DFT results

MS-B86bl run on SrPbAlNbO6 (F-43m) (remark: doubtful) finished: conduction-band effective mass = 1.11 m_e
DFT-r2SCAN run on titanium molybdenum aluminum carbide (Ti5MoAl2C4) (P3m1) finished: V/N = 12.5 Å³/atom
MACE-MPA-0 (machine-learned potential) run on strontium gold bismuth antimonide (Sr4Au4BiSb3) (P-43m) finished: ΔHf = -0.74 eV/atom
DFT-HSE06 run on ordered Zr0.25Hf0.75C (Pmmm), on the lattice of ZrNb3C4 finished: DOS within ~0.2 eV of EF = 0.085 states/eV per atom
r²SCAN+rVV10 run on lead cadmium tin selenide (PbCdSn2Se4) (C2/m) finished: V/N = 26.4 Å³/atom
DFT-PBEsol run on Ca4Te3O (Pm-3m) (remark: doubtful: the cell and its end members may not have kept one structure) finished: mixing energy relative to CaO and CaTe in the Fm-3m structure = 412.5 meV atom⁻¹
DFT-PBEsol run on KLiAgVTe4 (I-4) finished: V/N = 31.2 Å³/atom
DFT-PBEsol run on magnesium nitride (Mg3N2) (P6_3/mmc), +3% biaxial strain in the (0001) plane, other dimensions held finished: energy difference ΔE with respect to the unstrained lattice = 19.44 meV atom⁻¹, mean in-plane stress σ∥ (positive = tensile) = 7.785 GPa